First-principles data

With r2SCAN+SOC, we obtain for the (10-10) surface of HfIrIn (#189) (15.5 Å film) a surface energy σ of 1.96 J m-2.
With MACE-MPA-0 (machine-learned potential), we obtain for the (010) surface of cobaltite (CoAsS) (16.5 Å film) a surface energy σ of 1.20 J m-2.
With MACE-MPA-0 (machine-learned potential), we obtain for the (100) surface of AgZn₂BO₄ (#121) (7.1 Å film) a surface energy σ of 1.17 J m-2.
Calculations on the (010) surface of AgH3NBr (P21/m) (14.8 Å film) with vdW-DF2 (remark: doubtful: it includes the strain energy of another functional's geometry) yield a surface energy σ of 0.17 J m-2.
Calculations on the (100) surface of ScCuOS (#129) (3.6 Å film) with r2SCAN+D3(BJ)-ATM yield a surface energy σ of 0.88 J m-2.
Calculations on the (10-10) surface of Mg₄Rh₂PtAu (#166) (5.1 Å film) with HSE06 (remark: doubtful: it includes the strain energy of another functional's geometry) yield a surface energy σ of 1.69 J m-2.
Calculations on the (010) surface of LiVTiSe₄ (#8) (3.5 Å film) with PBEsol yield a surface energy σ of 0.41 J m-2.
Calculations on the (110) surface of NbIr₈ (#139) (11.6 Å film) with PBEsol yield a surface energy σ of 3.18 J m-2.
Calculations on the (11-20) surface of ZrIrAs (#187) (8.7 Å film) with PET-MAD-S 1.6 (machine-learned potential) yield a surface energy σ of 1.59 J m-2.
With MACE-MPA-0 (machine-learned potential), we obtain for the (100) surface of perovskite SmRhO₃ (5.7 Å film) a surface energy σ of 1.28 J m-2.
Calculations on the (10-11) surface of Ag₂Cu₃ (#166) (4.7 Å film) with r2SCAN yield a surface energy σ of 1.24 J m-2.
With r2SCAN, we obtain for the (100) surface of Cu7Al3 (C2/m) (6.4 Å film) a surface energy σ of 1.75 J m-2.